{"formula": "hexagonal P4 Pd1 Ru6", "sg": "P-6m2, no. 187", "xc": "r2SCAN", "Im ε_inter at ħω = 0.5 eV": 88, "Im ε_inter at ħω = 0.75 eV": 55, "Im ε_inter at ħω = 1 eV": 46, "Im ε_inter at ħω = 1.25 eV": 32, "Im ε_inter at ħω = 1.5 eV": 28, "Im ε_inter at ħω = 2 eV": 23}
{"formula": "orthorhombic Pt1 Rh1 Ru1 W1", "sg": "Pmmm, no. 47", "xc": "r2SCAN", "Im ε_inter at ħω = 0.5 eV": 48, "Im ε_inter at ħω = 0.75 eV": 52, "Im ε_inter at ħω = 1 eV": 59, "Im ε_inter at ħω = 1.25 eV": 65, "Im ε_inter at ħω = 1.5 eV": 51, "Im ε_inter at ħω = 2 eV": 47}
{"formula": "Ba3Sr2Al5Sn", "sg": "P-6m2", "xc": "r2SCAN", "Im ε_inter at ħω = 0.5 eV": 15, "Im ε_inter at ħω = 0.75 eV": 21, "Im ε_inter at ħω = 1 eV": 24, "Im ε_inter at ħω = 1.25 eV": 21, "Im ε_inter at ħω = 1.5 eV": 22, "Im ε_inter at ħω = 2 eV": 20}
{"formula": "cubic Mg1 Rh1 Ru1 Ti1", "sg": "F-43m, no. 216", "xc": "r2SCAN", "Im ε_inter at ħω = 3 eV": 23, "Im ε_inter at ħω = 5 eV": 9.3}
{"formula": "trigonal Ba2 Ni1 Zn6", "sg": "P-3m1, no. 164", "xc": "r2SCAN", "Im ε_inter at ħω = 3 eV": 8.0, "Im ε_inter at ħω = 5 eV": 4.3}
{"formula": "tetragonal Mn1 Mo1 Rh2", "sg": "I4/mmm, no. 139", "xc": "r2SCAN", "Im ε_inter at ħω = 0.5 eV": 58, "Im ε_inter at ħω = 0.75 eV": 52, "Im ε_inter at ħω = 1 eV": 54, "Im ε_inter at ħω = 1.25 eV": 40, "Im ε_inter at ħω = 1.5 eV": 39, "Im ε_inter at ħω = 2 eV": 42}
{"formula": "tetragonal La1 Ru2 Si2 Y1", "sg": "P4mm, no. 99", "xc": "r2SCAN", "Im ε_inter at ħω = 3 eV": 11, "Im ε_inter at ħω = 5 eV": 10}
{"formula": "BaCu2Sb2", "sg": "I4/mmm", "xc": "r2SCAN", "Im ε_inter at ħω = 0.5 eV": 23, "Im ε_inter at ħω = 0.75 eV": 17, "Im ε_inter at ħω = 1 eV": 30, "Im ε_inter at ħω = 1.25 eV": 23, "Im ε_inter at ħω = 1.5 eV": 18, "Im ε_inter at ħω = 2 eV": 15}
{"formula": "Sc2AsS", "sg": "R-3m", "xc": "r2SCAN", "Im ε_inter at ħω = 0.5 eV": 3.0, "Im ε_inter at ħω = 0.75 eV": 1.0, "Im ε_inter at ħω = 1 eV": 0.68, "Im ε_inter at ħω = 1.25 eV": 0.94, "Im ε_inter at ħω = 1.5 eV": 2.3, "Im ε_inter at ħω = 2 eV": 5.1}
{"formula": "tetragonal Al1 Ca2 Mg5 Zn2", "sg": "P4/mbm, no. 127", "xc": "r2SCAN", "Im ε_inter at ħω = 3 eV": 5.7, "Im ε_inter at ħω = 5 eV": 2.4}
{"formula": "HfNb5Mo6", "sg": "Immm", "xc": "r2SCAN", "Im ε_inter at ħω = 0.5 eV": 76, "Im ε_inter at ħω = 0.75 eV": 41, "Im ε_inter at ħω = 1 eV": 31, "Im ε_inter at ħω = 1.25 eV": 29, "Im ε_inter at ħω = 1.5 eV": 19, "Im ε_inter at ħω = 2 eV": 19}
{"formula": "LaInGe2", "sg": "P42mc", "xc": "r2SCAN", "Im ε_inter at ħω = 0.5 eV": 54, "Im ε_inter at ħω = 0.75 eV": 46, "Im ε_inter at ħω = 1 eV": 36, "Im ε_inter at ħω = 1.25 eV": 37, "Im ε_inter at ħω = 1.5 eV": 31, "Im ε_inter at ħω = 2 eV": 24}
{"formula": "ScMgRhPd", "sg": "F-43m", "xc": "r2SCAN", "Im ε_inter at ħω = 0.5 eV": 86, "Im ε_inter at ħω = 0.75 eV": 36, "Im ε_inter at ħω = 1 eV": 25, "Im ε_inter at ħω = 1.25 eV": 32, "Im ε_inter at ħω = 1.5 eV": 21, "Im ε_inter at ħω = 2 eV": 11}
{"formula": "cubic Co1 Ga1 Mg1 Rh1", "sg": "F-43m, no. 216", "xc": "r2SCAN", "Im ε_inter at ħω = 0.5 eV": 26, "Im ε_inter at ħω = 0.75 eV": 34, "Im ε_inter at ħω = 1 eV": 29, "Im ε_inter at ħω = 1.25 eV": 34, "Im ε_inter at ħω = 1.5 eV": 31, "Im ε_inter at ħω = 2 eV": 20}
{"formula": "SrCuZn2Ga", "sg": "Imm2", "xc": "r2SCAN", "Im ε_inter at ħω = 0.5 eV": 58, "Im ε_inter at ħω = 0.75 eV": 34, "Im ε_inter at ħω = 1 eV": 39, "Im ε_inter at ħω = 1.25 eV": 31, "Im ε_inter at ħω = 1.5 eV": 30, "Im ε_inter at ħω = 2 eV": 19}
{"formula": "orthorhombic Cu1 Ge4 Hf1 Zr1", "sg": "Cmcm, no. 63", "xc": "r2SCAN", "Im ε_inter at ħω = 3 eV": 20, "Im ε_inter at ħω = 5 eV": 13}
{"formula": "hexagonal Cd1 Pr1 Tl1", "sg": "P63/mmc, no. 194", "xc": "r2SCAN", "Im ε_inter at ħω = 3 eV": 18, "Im ε_inter at ħω = 5 eV": 5.8}
{"formula": "hexagonal Cu1 Si1 Tm1", "sg": "P63/mmc, no. 194", "xc": "r2SCAN", "Im ε_inter at ħω = 0.5 eV": 6.1, "Im ε_inter at ħω = 0.75 eV": 14, "Im ε_inter at ħω = 1 eV": 60, "Im ε_inter at ħω = 1.25 eV": 38, "Im ε_inter at ħω = 1.5 eV": 23, "Im ε_inter at ħω = 2 eV": 16}
{"formula": "hexagonal Cr3 Ge1 V2", "sg": "P63/mmc, no. 194", "xc": "r2SCAN", "Im ε_inter at ħω = 0.5 eV": 75, "Im ε_inter at ħω = 0.75 eV": 56, "Im ε_inter at ħω = 1 eV": 60, "Im ε_inter at ħω = 1.25 eV": 53, "Im ε_inter at ħω = 1.5 eV": 45, "Im ε_inter at ħω = 2 eV": 32}
{"formula": "cubic V2 W1", "sg": "Fd-3m, no. 227", "xc": "r2SCAN", "Im ε_inter at ħω = 0.5 eV": 23, "Im ε_inter at ħω = 0.75 eV": 35, "Im ε_inter at ħω = 1 eV": 41, "Im ε_inter at ħω = 1.25 eV": 32, "Im ε_inter at ħω = 1.5 eV": 39, "Im ε_inter at ħω = 2 eV": 39}
{"formula": "tetragonal C1 Cr1 Ga1 Y2", "sg": "P4/mmm, no. 123", "xc": "r2SCAN", "Im ε_inter at ħω = 3 eV": 13, "Im ε_inter at ħω = 5 eV": 5.9}
{"formula": "tetragonal Al3 Cu4 La2 Mg1", "sg": "P-4m2, no. 115", "xc": "r2SCAN", "Im ε_inter at ħω = 3 eV": 7.5, "Im ε_inter at ħω = 5 eV": 8.1}
{"formula": "tetragonal Ga1 Pd4 Sn1 Zn2", "sg": "P4/mmm, no. 123", "xc": "r2SCAN", "Im ε_inter at ħω = 3 eV": 8.9, "Im ε_inter at ħω = 5 eV": 8.1}
{"formula": "hexagonal Ga1 Rh1 Ta1", "sg": "P-6m2, no. 187", "xc": "r2SCAN", "Im ε_inter at ħω = 3 eV": 19, "Im ε_inter at ħω = 5 eV": 14}
{"formula": "Pd7Pt2Ga2", "sg": "Imm2", "xc": "r2SCAN", "Im ε_inter at ħω = 0.5 eV": 100, "Im ε_inter at ħω = 0.75 eV": 76, "Im ε_inter at ħω = 1 eV": 57, "Im ε_inter at ħω = 1.25 eV": 41, "Im ε_inter at ħω = 1.5 eV": 33, "Im ε_inter at ħω = 2 eV": 22}
{"formula": "tetragonal Ca1 Ir2 Zr1", "sg": "P4/mmm, no. 123", "xc": "r2SCAN", "Im ε_inter at ħω = 0.5 eV": 48, "Im ε_inter at ħω = 0.75 eV": 43, "Im ε_inter at ħω = 1 eV": 47, "Im ε_inter at ħω = 1.25 eV": 33, "Im ε_inter at ħω = 1.5 eV": 19, "Im ε_inter at ħω = 2 eV": 13}
{"formula": "Nb2NiRh", "sg": "I4/mmm", "xc": "r2SCAN", "Im ε_inter at ħω = 3 eV": 18, "Im ε_inter at ħω = 5 eV": 14}
{"formula": "rhombohedral Ir8 La3 Sn1", "sg": "R3m, no. 160", "xc": "r2SCAN", "Im ε_inter at ħω = 0.5 eV": 80, "Im ε_inter at ħω = 0.75 eV": 61, "Im ε_inter at ħω = 1 eV": 60, "Im ε_inter at ħω = 1.25 eV": 52, "Im ε_inter at ħω = 1.5 eV": 53, "Im ε_inter at ħω = 2 eV": 29}
{"formula": "trigonal Ni2 Pd1 Sb6", "sg": "P-31m, no. 162", "xc": "r2SCAN", "Im ε_inter at ħω = 3 eV": 16, "Im ε_inter at ħω = 5 eV": 5.7}
{"formula": "Hf4SnSiC2", "sg": "P-6m2", "xc": "r2SCAN", "Im ε_inter at ħω = 0.5 eV": 63, "Im ε_inter at ħω = 0.75 eV": 27, "Im ε_inter at ħω = 1 eV": 20, "Im ε_inter at ħω = 1.25 eV": 22, "Im ε_inter at ħω = 1.5 eV": 21, "Im ε_inter at ħω = 2 eV": 16}
{"formula": "tetragonal Ag2 Mg3 Pd1", "sg": "P4/mmm, no. 123", "xc": "r2SCAN", "Im ε_inter at ħω = 0.5 eV": 60, "Im ε_inter at ħω = 0.75 eV": 41, "Im ε_inter at ħω = 1 eV": 14, "Im ε_inter at ħω = 1.25 eV": 6.1, "Im ε_inter at ħω = 1.5 eV": 4.1, "Im ε_inter at ħω = 2 eV": 7.5}
{"formula": "orthorhombic Ag9 Al2 Ba3", "sg": "Immm, no. 71", "xc": "r2SCAN", "Im ε_inter at ħω = 3 eV": 5.3, "Im ε_inter at ħω = 5 eV": 4.1}